Pd<sub>6</sub>NiAu<sub>2</sub>Sn<sub>6</sub> (P3m1) / HSE06 / near-Fermi-level density of states (DOS, window half-width ≈ 0.4 eV) 0.293 states/eV per atom
MnCu<sub>3</sub>Al<sub>4</sub> (P4/mmm) / TM / near-Fermi-level density of states (DOS, window half-width ≈ 0.4 eV) 0.339 states/eV per atom / degree of spin polarisation around E<sub>F</sub> -17.49 % / largest local spin magnetic moment μ<sub>spin</sub> 2.612 μ_B